Within r2SCAN meta-GGA, the (110) facet of strontium scandate (SrSc2O4) (Cmcm) is found to have a surface energy of 1.11 J/m². the CoNi7(100) surface (Fm-3m) was studied in r2SCAN meta-GGA, where its surface energy equals 2.54 J/m². the Sc3TaRu4(101) surface (I4/mmm) was studied in r2SCAN meta-GGA, where its surface energy equals 2.45 J/m². the MgSnAsP(013) surface (I212121) was studied in r2SCAN meta-GGA, where its surface energy equals 0.78 J/m². the In2Ta3Cl9(11-1) surface (C2/m) was studied in r2SCAN meta-GGA, where its surface energy equals 0.08 J/m². Within r2SCAN meta-GGA, the BaPd2Sn(011) surface (Pnma) is found to have a surface energy of 0.74 J/m². Within r2SCAN meta-GGA, the CaPdZn(210) surface (Pnma) is found to have a surface energy of 0.91 J/m². Within r2SCAN+rVV10, the (10-1) surface of In5Te6 (C2/m) is found to have a surface energy of 0.38 J/m². Within r2SCAN+rVV10, the (01-11) surface of Rh7Ir2 (P-3m1) is found to have a surface energy of 3.01 J/m². the ScAg3(021) surface (Pmmn) was studied in r2SCAN meta-GGA, where its surface energy equals 1.12 J/m². the Zr2CuSb3(001) surface (P-4m2) was studied in r2SCAN+rVV10, where its surface energy equals 0.89 J/m². Within r2SCAN meta-GGA, the ScHf5(10-11) surface (P-62m) is found to have a surface energy of 2.13 J/m². the Sc2RuZn3(10-10) surface (P63/mmc) was studied in r2SCAN meta-GGA, where its surface energy equals 1.35 J/m². The (100) facet of CsSrSiO3(OH) (P21) was studied in r2SCAN meta-GGA, where its surface energy equals 0.31 J/m². Within r2SCAN meta-GGA, the (110) surface of MgAg2In (Fm-3m) is found to have a surface energy of 0.77 J/m². the InAlSe2(310) surface (I4/mcm) was studied in r2SCAN meta-GGA, where its surface energy equals 0.24 J/m².